Calculated properties

am-InGaZnO4, Zn atom (neighbours O at 1.94, 1.97 and 1.98 Å; H at 1.62 Å; nearest metal Ga at 2.91 Å; 1.62 Å from the defect) at interstitial H (charge -1; as H on metal; nearest metals Zn at 1.6 Å, Ga at 1.7 Å, Zn at 3.0 Å, Zn at 3.2 Å and Ga at 3.3 Å) by DFT (r2SCAN) (remark: not checked against measurements; a learned potential made the glass; usually not the lowest form at this charge; without the cell's charged background, about 0.2 eV higher per unit of positive charge; with the core hole its sign may differ) → initial-state Zn 1s binding-energy shift (relative to its element's mean in the defect-free film) 0.33 eV, initial-state Zn 1s binding-energy shift (relative to the same atom without the defect) -0.47 eV